Computed values

Within DFT-r2SCAN, tetragonal indium monotelluride (ε_biax = -2.4% in the (100) plane, all other strains zero) is found to have a mean nearest-neighbor separation of 2.991 Å, a shortest Te nearest-neighbour distance of 2.815 Å and a distance from Te to its farthest first-shell neighbor of 2.815 Å.
Nb2Co3Al3 (space group P4mm) (+2.25% strain along [110], no Poisson relaxation) was studied in DFT-r2SCAN, where its mean nearest-neighbor separation equals 2.568 Å, its shortest Co nearest-neighbour distance equals 2.471 Å and its distance from Co to its farthest first-shell neighbor equals 2.765 Å.
TiPt2S2Se4 (space group P3m1) (on the lattice of HfPt2S2Se4) was studied in r2SCAN+D3(BJ), where its mean nearest-neighbor separation equals 2.487 Å and its ⟨d⟩ from the Ti site to its 6 NNs equals 2.533 Å.
Within DFT-r2SCAN, Ta11W (space group Cmmm) (ε_biax = +4.5% in the (001) plane, all other strains zero) is found to have a mean nearest-neighbor separation of 2.906 Å, a shortest W nearest-neighbour distance of 2.875 Å and a distance from W to its farthest first-shell neighbor of 2.916 Å.